First-principles data

According to GGA-PBE, AuAg2In3 (Amm2) (-2% uniaxial strain along [100]) has a density of states within about 0.2 eV of the Fermi level of 0.288 states/eV per atom.

According to GGA-PBE, nickel monoaluminide (#166) has a density of states within about 0.2 eV of the Fermi level of 0.385 states/eV per atom and a mean Fermi velocity of 6.501 10⁵ m/s.

At the PBE+D3(BJ) level, tetragonal Bi2Pd shows a density of states within about 0.2 eV of the Fermi level of 0.417 states/eV per atom and a mean Fermi velocity of 8.800 10⁵ m/s.

At the GGA-PBE level, BiVSe4 (#8) shows a density of states within about 0.2 eV of the Fermi level of 0.439 states/eV per atom.